DFT results

SnMoSe4 [P3m1, #156], at the lattice parameters of SnMoS4 by r²SCAN+rVV10 -> mean NN distance 2.581 Å, mean distance d_avg of the 3 nearest atoms from the Se site 2.582 Å
Janus PtSSe, +2.4% biaxial (0001) strain at constant perpendicular cell length by PBE+D3(BJ) -> mean NN distance 2.476 Å, minimum first-shell coordination distance d_min of Pt 2.456 Å, maximum distance from Pt to its first-shell neighbors 2.518 Å
ZrV2SSe5 [P3m1, #156], at the lattice parameters of ZrSn2SSe5 by PBE+D3(BJ) -> mean NN distance 2.592 Å, mean distance d_avg of the 6 nearest atoms from the V site 2.580 Å
ordered AlP0.5As0.5 [P-4m2, #115], uniaxially strained by +2% along [110], zero transverse strain by DFT (PBEsol) -> mean NN distance 2.423 Å, minimum first-shell coordination distance d_min of P 2.400 Å, maximum distance from P to its first-shell neighbors 2.401 Å
ordered Si0.5Ge0.5 [Pmma, #51], +3% biaxial (010) strain at constant perpendicular cell length by DFT (PBEsol) -> mean NN distance 2.437 Å, minimum first-shell coordination distance d_min of Si 2.430 Å, maximum distance from Si to its first-shell neighbors 2.444 Å
SnGeSi10 [Cm, #8], +2.25% shear deformation between [001] and [010] by DFT (PBE) -> mean NN distance 2.380 Å, minimum first-shell coordination distance d_min of Sn 2.521 Å, maximum distance from Sn to its first-shell neighbors 2.580 Å
Mo2N (dimolybdenum nitride) [R-3m, #166], +1.12% shear deformation between [0001] and [1-100] by DFT (PBEsol) -> mean NN distance 2.121 Å, minimum first-shell coordination distance d_min of N 2.121 Å, maximum distance from N to its first-shell neighbors 2.127 Å
zinc-blende ZnS [F-43m, #216], uniaxially strained by +1.6% along [001], zero transverse strain by DFT (PBE) -> mean NN distance 2.370 Å, minimum first-shell coordination distance d_min of S 2.370 Å, maximum distance from S to its first-shell neighbors 2.370 Å